Task: estimate the sX-LDA result for the HgAs2(10-11) surface in No. 164 (13.9 Å thick film).
Answer: WF 4.8 eV

Q: What does r²SCAN give for the (100) surface of W2RuNi in I4/mmm (5.7 Å film)?
A: The WF is 4.5 eV.

Task: estimate the r²SCAN result for the (110) surface of Pt2ZnSi2 in C2/m (4.1 Å film).
Answer: WF 4.7 eV

Task: estimate the HSE result for the VPtB(001) surface in No. 63 (4.4 Å thick film) (remark: doubtful).
Answer: WF 5.0 eV